Calculated properties

formula & space group & functional & remark & result \\
\hline
Ag3Bi3ZrS8 & R-3m, No. 166 & r2SCAN shifted to the HSE06 gap & - & refractive index at long wavelengths 3.43; electronic permittivity 11.8; refractive index at 589 nm 4.57; birefringence at long wavelengths 0.398; birefringence at 589 nm 1.239; onset of direct absorption at 1 per μm 2.05 eV \\
Na4CrSbO6 & C2, No. 5 & r2SCAN+U & - & distance to the next valence band of its spin 0.06 eV \\
Ca2Au4ZnSn3 & P-4m2 & r2SCAN meta-GGA & - & states at the Fermi level per eV per atom of its element (Ca 3d) 0.42; states at the Fermi level per eV per atom of its element (Au 5d) 0.10; states at the Fermi level per eV per atom of its element (Zn 3d) 0.007; states at the Fermi level per eV per atom of its element (Sn 5s) 0.041; states at the Fermi level per eV per atom of its element (Sn 5p) 0.54 \\
La2Ir4AuSb3 & P-4m2, No. 115 & r2SCAN meta-GGA & - & interband ε2 (0.5 eV) 31; interband ε2 (0.75 eV) 27; interband ε2 (1 eV) 33; interband ε2 (1.25 eV) 28; interband ε2 (1.5 eV) 22; interband ε2 (2 eV) 16 \\
MnCmOTe2 & C2/m & r2SCAN meta-GGA & - & site moments (O) 0.04 μB \\
C12H14N6O & Cc, No. 9 & r2SCAN+rVV10 & - & distance to the next valence band 0.00 eV \\
Bi5Al3Cl12 & R-3c, No. 167 & r2SCAN+rVV10 & - & electron mass (in the ab plane) 5.7 m_e; electron mass (along c) 5.4 m_e \\
Sr3LaAl3TaO12 & Amm2, No. 38 & r2SCAN meta-GGA & - & energy of formation -3.27 eV/atom \\
YScPdZn & P4mm, No. 99 & r2SCAN meta-GGA & - & volume 20.0 Å³/atom \\
TiNb2Pt & P42/mmc, No. 131 & r2SCAN meta-GGA & - & bulk modulus 203 GPa \\
Nb6WMo5 & Immm, No. 71 & r2SCAN meta-GGA & - & colour CIELAB (L*) 79; colour CIELAB (a*) 3; colour CIELAB (b*) -2; colour CIELAB (C*) 4 \\
Mg5InAl2 & I4/mcm, No. 140 & r2SCAN meta-GGA & - & reflectance (450 nm) 82 %; reflectance (550 nm) 83 %; reflectance (633 nm) 82 %; reflectance (650 nm) 82 % \\
Sc3Ir4In & R-3m & r2SCAN meta-GGA & metallic, and in good metals electrons carry most of the heat & bulk over shear modulus 1.99; longitudinal sound speed 4.93 km/s; transverse sound speed 2.70 km/s; mean sound speed 3.02 km/s; Debye temperature 352 K; minimum lattice thermal conductivity 0.89 W/(m K) \\
Zr5P2Te4 & R-3m, No. 166 & r2SCAN+rVV10 & - & states at the Fermi level 0.27 per eV per atom \\
Yb2Ni7 & R-3m, No. 166 & r2SCAN meta-GGA & - & mean Bader charge (Yb) 1.39 e; mean Bader charge (Ni) -0.40 e \\
Ba5Au2 & C2/c, No. 15 & r2SCAN meta-GGA & - & states at the Fermi level 1.03 per eV per atom \\